Calculated properties

Task: estimate the r2SCAN+rVV10 result for a CuInP2S6-type monolayer of CuInP2Se6 at the transition state of uniform reversal with its dipole like the polar form's (the polar form is taken with its dipole pointing up, in an applied vertical field D/ε0, positive upward, atoms held fixed) (remark: not checked against measurements).
Answer: energy relative to its polar form at -2 V/nm 100.78 meV per 10-atom cell, energy relative to its polar form at -1 V/nm 107.91 meV per 10-atom cell, energy relative to its polar form at -0.4 V/nm 112.27 meV per 10-atom cell, energy relative to its polar form at 0 V/nm 115.20 meV per 10-atom cell, energy relative to its polar form at 0.4 V/nm 118.17 meV per 10-atom cell and energy relative to its polar form at 1 V/nm 122.66 meV per 10-atom cell